* bare rutile TiO2(110), ordered monolayer of the carboxylic acid C8H8O2 (R-COOH → RCOO* + H*, R = benzyl, H* on a surface anion): rev-vdW-DF2 (remark: not checked against measurements; sensitive to the slab's thickness; a small difference, which magnifies errors) ΔE per added molecule (2.61 → 3.49 molecules/nm², ΔE < 0 favorable) -1.5 eV
* 4H-SiC(0001), with one OH on each top Si atom, ordered monolayer of the aminosilane C11H19NSi (O-H* + R-SiMe2(NMe2) → O-SiMe2R* + HNMe2, R = benzyl): optB88-vdW on rev-vdW-DF2 geometries (remark: not checked against measurements; on the hexagonally stacked one of this polytype's two terraces; a small difference, which magnifies errors) ΔE per added molecule (2.04 → 2.44 molecules/nm², ΔE < 0 favorable) 0.3 eV, ΔE per added molecule (2.44 → 3.05 molecules/nm², ΔE < 0 favorable) -1.4 eV